Calculated properties

outward diffusion of B at the Si/Ti-terminated C54-TiSi2(131) surface, axes a < b < c, 1.4 B atoms/nm², from its most stable site up to 2.15 Å deep to that on the surface; rev-vdW-DF2 (remark: not checked against measurements; the saddle leads to a state with a displaced host atom); overall energy barrier without zero-point correction 0.70 eV; ZPE(TS) − ZPE(IS) -0.02 eV; attempt frequency ν_0 (T = 300 °C) 7.5e+12 s⁻¹
OH- and H-passivated Si(100)-2×1 (one of each per dimer, OH lining one side of the row and H the other), C atom (bonded to 3 H and C; one of 4 alike) of intact adsorbed Hf(NEtMe)4, surface coverage 0.42 nm⁻²; HSE06 ΔSCF on r2SCAN+rVV10 geometries (remark: not checked against measurements; the surface is metastable, as it has a lower form; at best metastable, as a reacted form is lower); ΔBE(C 1s) vs. C bonded to 3 H and 1 C in Hf(NEtMe)4(g) -0.64 eV
reaction Ti(N(CH3)2)2(HCl)N* → Ti(N(CH3)2)2N* + HCl* on N/Ti-terminated TiN(100); r2SCAN+rVV10//rev-vdW-DF2 (remark: the same calculation in rev-vdW-DF2 missed its lab check; only an estimate, as no saddle converged; a reactant or product has no intact minimum); activation barrier relative to the adsorbed reactant 0.59 eV
hydroxylated monoclinic HfO2(001), with 7.6 bridging OH per nm², surface O atom (bonded to 2 Hf, and to Hf of the adsorbate; 0.1 Å below the adsorbate-free surface's top heavy atom) beside the adsorbed product of the step O-H* + (O)2HfCl2* → (O)3HfCl* + HCl (earlier: HfCl4 binds at O-H and loses Cl as HCl, then the grafted group loses Cl as HCl to another O-H), coverage 0.95 per nm²; HSE06 ΔSCF on r2SCAN+rVV10 geometries (remark: its lab check passed, but had no case like this; the product may have lower forms); E_B(O 1s) (adsorbate-free surface E_vac = 0, calibrated to one experimental line) 534.95 eV; E_B(O 1s) − E_B(substrate O 1s) -0.36 eV
Si3N4/Si(001) interface, N atom (bonded to 3 Si at 1.72 to 1.94 Å; 2.5 Å from the defect's centre; 0.8 Å into the amorphous Si3N4 from the interface) at interstitial H (charge -1; 1.0 Å into the Si from the interface) in a stack; r2SCAN ΔSCF on HSE06 geometries (remark: atoms' shifts narrowly missed their lab check; one small model of the interface); N 1s CLS vs. the same atom with the defect absent 0.80 eV
cubic indium(III) oxide, H interstitial neighboring a N-on-O substitution, spin-polarized, total moment 1 μB at charge state +3 and 0 μB at charge state +2, not the lowest-energy structure but a metastable one at charge state +2; r2SCAN + one-dimensional multiphonon theory with HSE06 coupling (remark: it has rearranged away from the named sites; one charge is never the lowest (negative U); the pair isn't bound at some charges; other routes probably dominate; such values missed their lab check badly, and real capture can be far faster); electron-capture cross section of the +3 charge state at 300 K, direct multiphonon process 7.2e-15 cm²
iridium in Fm-3m, tin as a solute on the (111) face, fcc-site adsorption of atomic Sn on the terrace, line density 1 per 8.1 Å of step, non-reconstructed (332) vicinal face with close-packed B steps (triangular risers), 12.5 Å terrace width; PBEsol; Δz above the unrelaxed top layer of the terrace 2.15 Å; minimum Sn-Ir distance 2.70 Å
polar o-ZrO2 with 6.25% of the cations replaced by Ga and 1.56% of the O sites left vacant as compensation, in-plane lattice fixed to the polar phase's (001) plane at -2% biaxial strain, most stable orientation of this phase, one Zr30Ga2O63 special quasirandom structure; HSE06 on r2SCAN+rVV10 geometries (remark: not checked against measurements); HOMO energy relative to the polar Pca2_1 film, anion-aligned -0.08 eV; conduction band edge relative to that of the polar Pca21 film, with levels aligned at the anions -0.19 eV